Simulation summary

* D022 NbAl3 (I4/mmm), Na substituting for Al (site 2 of 2), 2.08% Na: HSE06 mean density of states in a window of roughly ±0.4 eV centred on E_F 0.189 states/eV per atom
* tetragonal AuSrBa2 (P4/mmm), neutral interstitial Au, 32-atom supercell: optB88-vdW mean density of states in a window of roughly ±0.4 eV centred on E_F 0.993 states/eV per atom
* monoclinic Mo3TiS7Se (Pm), Te on the S site (site 6 of 7), 1 in every 28 substituted: rVV10 mean density of states in a window of roughly ±0.4 eV centred on E_F 0.360 states/eV per atom
* Hf2NiAs (P21/m): OFR2 mean density of states in a window of roughly ±0.4 eV centred on E_F 0.636 states/eV per atom
* tetragonal ZnRh2Hf (P4/mmm), neutral vacancy on the Zn sublattice, 32-atom supercell: HSE06 mean density of states in a window of roughly ±0.4 eV centred on E_F 0.159 states/eV per atom
* Pd2CuSn (P4/mmm), Bi substituting for Sn, 1 in 8: r2SCAN mean density of states in a window of roughly ±0.4 eV centred on E_F 0.425 states/eV per atom
* TaW2S6 (Cm): r²SCAN+D3(BJ) (remark: doubtful: the average over energy may be far from the value at the Fermi level itself, and can even change the other way) mean density of states in a window of roughly ±0.4 eV centred on E_F 0.262 states/eV per atom
* tetragonal GaPd2LaGe (P4/nmm): HSE06 mean density of states in a window of roughly ±0.4 eV centred on E_F 0.546 states/eV per atom